Simulation summary

DFT (r2SCAN) run on cubic Sc-Pt-In compound ScPt₂In (1 0 0) (Fm-3m, cubic), top layer a half-occupied layer of Pt, then ScIn finished: surface energy per unit area = 1.58 J/m²
r²SCAN+rVV10 run on Cs4Re6(CN)4S9 (P-1), (11-1) surface, ending in 2 N (out of CsN2S2) over Cs (out of Cs2S2), 2 C, CsS2 (out of Cs2S2), 2 S, 2 Re, CsS2 (out of CsN2S2) and CsN2S2 finished: surface energy per unit area = 0.28 J/m²
DD-RSH-CAM run on MgZn3S4 (P-43m), Zn on S's site (remark: further charges may be stable) finished: acceptor level (0/-1) above E_v = 3.79 eV, acceptor level (0/-1) below E_c = 0.58 eV, double acceptor level (-1/-2) above E_v = 4.32 eV, double acceptor level (-1/-2) below E_c = 0.04 eV
DFT (r2SCAN) run on Y3SiS2 (Immm), (103) surface, ending in Y3SiS2 over Y3SiS2 finished: vacuum work function = 2.98 eV
r²SCAN+rVV10 with HSE06 band edges run on Rb2PtCl6 (Fm-3m), Sr on Rb's site, in the growth that favours it most (remark: further charges may be stable) finished: formation energy with the Fermi level at midgap = 0.28 eV
hybrid DFT (HSE06) run on monoclinic Co1 O10 P2 Ti2 (1 0 0) (P2₁/c, monoclinic), top layer a half-occupied layer of Co, then O, from the bulk band edges finished: E_vac − E_VBM = 7.92 eV
r²SCAN+U run on trigonal Mn₂TiO₆ (manganese titanium oxide) (P-31m, trigonal), (10-10) surface plane, top layer a half-occupied layer of MnO₂, then a half-occupied layer of MnO₂ and TiO₂ finished: surface energy per unit area = 1.76 J/m²
r²SCAN with HSE06 band edges run on hexagonal H3 N1 Na1 O3 P1 (P6₃, hexagonal), native H interstitial, in equilibrium with the phases into which the crystal would decompose finished: formation energy E_f of the defect with charge +1 for a Fermi level at the top of the valence band = -2.12 eV, formation energy E_f of the defect with charge 0 for a Fermi level at the top of the valence band = 2.78 eV, formation energy E_f of the defect with charge -1 for a Fermi level at the top of the valence band = 6.09 eV
DFT (r2SCAN) run on bixbyite Lu₂O₃ (1 1 0), top layer O, then LuO, from the bulk band edges finished: conduction band minimum below the vacuum level = 1.12 eV; vs experiment: Lu2O3 (Ia-3): electron affinity 2 eV
hybrid DFT (HSE06) run on tetragonal LaVO4 (I41/amd), V on La's site finished: double donor level (+2/+1) above E_v = 1.16 eV, double donor level (+2/+1) below E_c = 3.43 eV, donor level (+1/0) above E_v = 2.40 eV, donor level (+1/0) below E_c = 2.18 eV, acceptor level (0/-1) above E_v = 3.34 eV, acceptor level (0/-1) below E_c = 1.25 eV
hybrid DFT (HSE06) run on Y2CrS4 (Pca21), (010) surface, ending in S (out of YCrS3) over YCrS2 (out of YCrS3) and Y, from the bulk band edges finished: conduction band minimum below the vacuum level = 4.32 eV
hybrid DFT (HSE06) run on baddeleyite-type HfO₂, complex formed by Ba on the Hf site and Sn on the Hf site (remark: some electrons of Ba_Hf–Sn_Hf(-4) may be the host's own; the host may rearrange around Ba_Hf–Sn_Hf(-4)) finished: binding energy E_b for (Ba_Hf–Sn_Hf)′′′′ formed from Ba_Hf′′ + Sn_Hf′′ (positive means attraction) = -0.48 eV
DFT (r2SCAN) run on tetragonal LiErO₂ (1 0 3), top layer Li, then O and O finished: surface energy per unit area = 1.10 J/m²
hybrid DFT (HSE06) run on InGaZnO4 (P2/m), Mg on Zn's site next to a vacancy of In, an ordered alloy (remark: Mg_Zn–v_In(-3) can rearrange into a lower defect; Mg_Zn–v_In can rearrange into a lower defect; shallow levels aren't counted) finished: lowest stable net charge = -3 e
r²SCAN+rVV10 run on InGe6Se8 (R-3) finished: calculated band gap of the monolayer = 0.00 eV
hybrid DFT (HSE06) run on tetragonal Ag2 B1 In1 S4 (I-4, tetragonal), H interstitial finished: transition level (+1/-1) above E_v = 1.44 eV, transition level (+1/-1) below E_c = 0.70 eV